Calculated properties

r2SCAN+rVV10 gives Ba$_{3}$SbF$_{4}$ (#123) a theoretical E$_{g}$ of 0.00 eV.
HSE gives Na$_{2}$Se$_{3}$ (#36) a theoretical E$_{g}$ of 1.28 eV.
r²SCAN gives ThIr$_{2}$Ge$_{2}$ (#129) a theoretical E$_{g}$ of 0.00 eV.
HSE gives HgZn2S3 (Imm2) a theoretical E$_{g}$ of 2.07 eV.
G0W0 with spin-orbit coupling gives Lu$_{4}$Nb$_{3}$O$_{12}$(AsO$_{4}$) (#81) a theoretical E$_{g}$ of 5.89 eV.
HSE gives AlSi$_{3}$As (#9) a theoretical E$_{g}$ of 1.15 eV.
LDA predicts that LuTaCN (#129) has a theoretical E$_{g}$ of 0.00 eV.
HSE predicts that CaAl4O7 (R-3) has a theoretical E$_{g}$ of 5.06 eV.
HSE predicts that LiHoS$_{2}$ (#166) (remark: 4f levels left out) has a theoretical E$_{g}$ of 2.74 eV.
evGW0 predicts that AsOBr (#4) has a theoretical E$_{g}$ of 3.68 eV.
r2SCAN+rVV10 predicts that WTe$_{2}$Br (#59) has a theoretical E$_{g}$ of 0.00 eV.
HSE predicts that BaPdHfS$_{3}$ (#63) has a theoretical E$_{g}$ of 0.88 eV.
r²SCAN predicts that KLa2CuTeS3 (R3m) has a theoretical E$_{g}$ of 1.42 eV.
r2SCAN+rVV10 gives AlOCl (#59) a theoretical E$_{g}$ of 6.64 eV.
HSE gives CsSb3O4I2 (P1) a theoretical E$_{g}$ of 2.96 eV.
HSE gives SiN (#61) a theoretical E$_{g}$ of 3.39 eV.
HSE gives BaO4H2 (Pccn) a theoretical E$_{g}$ of 5.46 eV.
r²SCAN gives Y5PdTe4 (I4/m) a theoretical E$_{g}$ of 0.00 eV.
r2SCAN+rVV10 gives LiInHPO$_{3}$ (#5) a theoretical E$_{g}$ of 2.76 eV.
HSE gives Ag$_{3}$TaTe$_{4}$ (#215) a theoretical E$_{g}$ of 1.94 eV.
r²SCAN predicts that hexagonal Na3P (P63/mmc) has a theoretical E$_{g}$ of 1.01 eV.
HSE gives cubic CsPbF$_{3}$ (#221) a theoretical E$_{g}$ of 3.81 eV.
HSE predicts that Na2TeO4 (Pbam) has a theoretical E$_{g}$ of 3.47 eV.
DD-r2SCANH predicts that orthorhombic Ca$_{2}$Si has a theoretical E$_{g}$ of 0.81 eV. Experimentally, it has a band gap of 0.9 eV (298 K).